DFT results

compound	space group	system	theory	remark	result
TaTi2O6	P42/mnm	(001) surface, 8.9 Å film	HSEsol	-	computed band gap 1.5 eV
Ba2CuAg3O4	#12	-	DFT-PBEsol	-	formation energy -1.2 eV/atom
KGdS2	#166	-	DFT-r2SCAN	-	net magnetic moment 1.8 μB/atom
WCr	#129	(001)-oriented surface, slab thickness = 6.0 Å	HSE12s	-	density of states within about 0.2 eV of the Fermi level 0.829 states/eV per atom
Ca3Ga4Al2	#12	(010)-oriented surface, slab thickness = 8.8 Å	DFT-r2SCAN	-	density of states within about 0.2 eV of the Fermi level 0.554 states/eV per atom
Ta2Si	I4/mcm	Cd substituting for Ta, 1 in 16	PET-MAD-S 1.6 (machine-learned potential)	-	substitution energy 2.6 eV
HfMo2O8	P-3m1	-	LAK	doubtful	mean electron effective mass 0.94 m_e
YSc6InN8	#12	carbon-on-nitrogen substitution (next to 4 Sc and 2 Y), sublattice concentration 1/16	DFT-PBEsol	doubtful	net spin moment of the cell 0.303 μB; largest spin moment on one atom 0.142 μB
InGaLu2O6	C2/m	-	DFT-PBEsol	-	formation energy -2.7 eV/atom
Rh3Pd	#139	(100)-oriented surface, slab thickness = 3.8 Å	TASK	-	density of states within about 0.2 eV of the Fermi level 2.096 states/eV per atom
SmAgPb	#186	-	DFT-r2SCAN	doubtful	density of states within about 0.2 eV of the Fermi level 1.843 states/eV per atom
In3Ga4P6As	Imm2	-	r2SCAN+rVV10	-	computed widest gap near the Fermi level 1.260 eV; computed gap between filled and empty levels 1.260 eV
Pd5Cu3	#65	silver-on-copper substitution (next to 2 Cu and 10 Pd), sublattice concentration 1/12	DFT-r2SCAN	-	density of states within about 0.4 eV of the Fermi level 0.841 states/eV per atom
ordered In0.5Ga0.5S0.5Se0.5	#31	-	DFT-PBEsol	-	transverse speed of sound in a polycrystal 2.071 km/s; elastic Debye temperature 240.7 K
Sr2SbSnP	#11	(010)-oriented surface, slab thickness = 13.2 Å	HISS	-	ionization energy 4.1 eV
NaIO3	Pnma	neutral Na vacancy, 40-atom cell, from the pure elements	DFT-HSE06	-	formation energy 5.3 eV